compound  symmetry  theory  result
Ca3Ag8In  R3m  r2SCAN  mean Bader basin volume (Ca) 14.9 Å³; mean Bader basin volume (Ag) 22.9 Å³; mean Bader basin volume (In) 27.0 Å³
TaW  P21/m  r2SCAN  plasma frequency 7.19 eV; rms Fermi velocity 6.58 ×10⁵ m/s; resistivity times mean free path 7.07 ×10⁻¹⁶ Ω m²; lowest plasma frequency 6.80 eV; highest plasma frequency 7.74 eV; resistivity times mean free path along best axis 6.08 ×10⁻¹⁶ Ω m²
CoLa₂MgY  P4/mmm, No. 123  r2SCAN  unscreened plasma energy of free electrons 3.57 eV; lowest plasmon 10.67 eV; plasmonic quality −ε1/ε2 at 633 nm 0.41; sunlight absorbed by an opaque piece 38 %; daylight through a 10 nm film 32 %; width of hyperbolic range 0.00 eV
CoCu₂O₄  Fd-3m, No. 227  r2SCAN+U  nearest neighbours (Co–O) 1.93 Å; nearest neighbours (Cu–O) 1.98 Å
Ag₄Cl₇Hg  P-1, No. 2  r2SCAN+rVV10  plasma frequency 1.57 eV; rms Fermi velocity 2.50 ×10⁵ m/s; resistivity times mean free path 54.4 ×10⁻¹⁶ Ω m²; lowest plasma frequency 0.19 eV; highest plasma frequency 2.65 eV; resistivity times mean free path along best axis 19.7 ×10⁻¹⁶ Ω m²
B₇RuY₃  Cmcm, No. 63  r2SCAN  mean Bader basin volume (Y) 13.7 Å³; mean Bader basin volume (Ru) 14.4 Å³; mean Bader basin volume (B) 10.5 Å³
AsCuO₆Pt  C2/c, No. 15  r2SCAN+U  states at Fermi level with spin-orbit coupling 0.38 per eV per atom
Al₃Ga₂NiY₃  P-62m, No. 189  r2SCAN  interband ε2 (3 eV) 16; interband ε2 (5 eV) 8.4
N₃P₂Sr₈  C2/m, No. 12  r2SCAN+rVV10  electrons outside the atoms per formula unit 0.29
AgEuFSe  P4/nmm, No. 129  r2SCAN  states at the Fermi level 0.24 per eV per atom
C15 Mo₂Zr  -  r2SCAN  nearest neighbours (Mo–Mo) 2.69 Å; nearest neighbours (Zr–Mo) 3.15 Å
AgCuF₆Pt  P4₂nm, No. 102  r2SCAN  volume 14 Å³/atom
Co₂Ge₂Tm  I4/mmm, No. 139  r2SCAN  width of hyperbolic range 0.00 eV; mean interband ε2 from 800 to 2500 nm 34
Ce₃K₄PaS₈  R-3m, No. 166  r2SCAN+rVV10  electrons per atom (filled shells, K 3p) 6.0; band centre from the Fermi level (filled shells, K 3p) -15.34 eV; electrons per atom (filled shells, Ce 5d) 1.8; electrons per atom (filled shells, Ce 4f) 1.2; band centre from the Fermi level (filled shells, Ce 4f) -0.98 eV; electrons per atom (filled shells, Pa 6d) 2.3
Nb₅Si₆Ti₅  Amm2, No. 38  r2SCAN  interband ε2 (0.5 eV) 81; interband ε2 (0.75 eV) 42; interband ε2 (1 eV) 30; interband ε2 (1.25 eV) 26; interband ε2 (1.5 eV) 26; interband ε2 (2 eV) 26
As₄CuLa₂Pd₃  P-4m2, No. 115  r2SCAN  wavelength (dip in reflectance) 700 nm; reflectance (dip in reflectance) 41 %